First-principles data

r²SCAN with spin–orbit coupling gives Ba₆Bi₂Al₁₂O₂₇ [R3] a spin-splitting energy ΔE (VB) of 0.00 meV, a SOC-induced conduction-band spin splitting of 36 meV and a SOC-induced spin-splitting parameter α (conduction band) of 0.19 eV Å.

r²SCAN with spin–orbit coupling gives PbCl₄ [C2/c] a spin-splitting energy ΔE (VB) of 0.00 meV, a linear-in-k valence-band spin-splitting parameter of 0.00 eV Å, a SOC-induced conduction-band spin splitting of 0.00 meV and a SOC-induced spin-splitting parameter α (conduction band) of 0.00 eV Å.

r²SCAN with spin–orbit coupling gives C₂₁H₁₅BrO [Cc] a spin-splitting energy ΔE (VB) of 1 meV and a SOC-induced conduction-band spin splitting of 0.00 meV.

r²SCAN with spin–orbit coupling gives C₃H₄KN₃O₄ [C2/m] a spin-splitting energy ΔE (VB) of 0.00 meV, a linear-in-k valence-band spin-splitting parameter of 0.00 eV Å, a SOC-induced conduction-band spin splitting of 0.00 meV and a SOC-induced spin-splitting parameter α (conduction band) of 0.00 eV Å.